formula & space group & system & theory & remark & result & experiment \\
\hline
wurtzite GaAs & P6$_{3}$mc, hexagonal & -1.5% (11$\bar{2}$0) biaxial strain & r2SCAN & doubtful: two programs disagree under PBEsol & mean lattice thermal conductivity at 300 K 41.06 W/(m K); lattice thermal conductivity along the c axis at 300 K 41.34 W/(m K); mean lattice thermal conductivity at 300 K with a single isotope of each element 41.97 W/(m K) & unstrained GaAs (F-43m): thermal conductivity 0.46 W/(cm K) (high resistivity), thermal conductivity 0.46 W/(cm K) (300 K) \\
BeGeAs2 & I-42d & - & PET-OMAD-S (machine-learned potential) & - & mean lattice thermal conductivity at 300 K 35.86 W/(m K); lattice thermal conductivity across the c axis at 300 K 36.11 W/(m K); lattice thermal conductivity along the c axis at 300 K 35.36 W/(m K); mean lattice thermal conductivity at 300 K with a single isotope of each element 37.24 W/(m K) & - \\
zinc-blende CdTe & F-43m & - & r2SCAN & - & mean lattice thermal conductivity at 300 K 6.488 W/(m K); mean lattice thermal conductivity at 300 K with a single isotope of each element 6.627 W/(m K) & thermal conductivity 0.0628 W/(cm K), or 6.28 W/(m K) (zincblende, approximate) \\
tetragonal K$_{2}$LiOCl & P4/mmm, tetragonal & - & r2SCAN & - & mean lattice thermal conductivity at 300 K 4.745 W/(m K); lattice thermal conductivity across the c axis at 300 K 2.213 W/(m K); lattice thermal conductivity along the c axis at 300 K 9.809 W/(m K); mean lattice thermal conductivity at 300 K with a single isotope of each element 4.840 W/(m K) & - \\